hybrid DFT (HSE06) run on palladium oxide Pd3O8 (R-3), lattice fixed to that of Ni3O8 finished: density of states N(E) averaged over approximately EF ± 0.4 eV = 0.314 states/eV per atom
MACE-MPA-0 (machine-learned potential) run on W3In (Pm-3n) finished: ΔEf = 0.41 eV per atom
r²SCAN+SOC run on InGa3P2Sb2 (Pm) finished: ΔEf = -0.25 eV per atom
MN15-L run on α-oxygen (C2/m), at 6 GPa finished: net magnetization = 1.00 μB/atom
SevenNet-0 (machine-learned potential) run on intermetallic SrNiCu2 (R-3m) finished: atomic volume = 19.2 Å^3/atom
r²SCAN+SOC run on CdZnGe2Bi4 (I-4) finished: ΔEf = 0.15 eV per atom
r²SCAN+rVV10 run on intermetallic Ni2Cu (P-3m1) finished: density of states N(E) averaged over approximately EF ± 0.4 eV = 0.972 states/eV per atom, spin polarization near the Fermi level = -66.42 %, highest spin magnetic moment among all atomic sites = 0.694 μ_B
hybrid DFT (HSE06) run on IrPtRu2Ni4Si4 (I4mm) (remark: doubtful) finished: bulk modulus = 243 GPa
r²SCAN-L run on intermetallic NbV2In (P4/mmm) finished: atomic volume = 16.6 Å^3/atom
DFT (r2SCAN) run on hcp Co (P63/mmc) (remark: without LO-TO splitting) finished: ω_max(Γ) = 121 cm⁻¹
hybrid DFT (HSE06) run on lithium cadmium gallium telluride LiCd2GaTe4 (I-42m), at 3 GPa finished: atomic volume = 30.3 Å^3/atom
hybrid DFT (HSE06) run on zirconium niobium nitride ZrNbN2 (Pmma), lattice fixed to that of TaNbN2 finished: calculated Eg = 0.00 eV
DFT (PBEsol) run on Sc4Se3STe2 (C2), (010) biaxial strain, ε = -2% finished: atomic volume = 24.8 Å^3/atom
DFT (r2SCAN) run on yttrium nickel copper carbide Y2NiCuC (P4/mmm) finished: c-axis resistivity–mean free path product = 7.758 10⁻¹⁶ Ω m²
PET-OMat-S (machine-learned potential) run on Fe6SnGe (P4/mmm) (remark: without LO-TO splitting) finished: ω_max(Γ) = 269 cm⁻¹
SevenNet-l3i5 (machine-learned potential) run on BeSiB (F-43m) finished: ΔEf = 0.06 eV per atom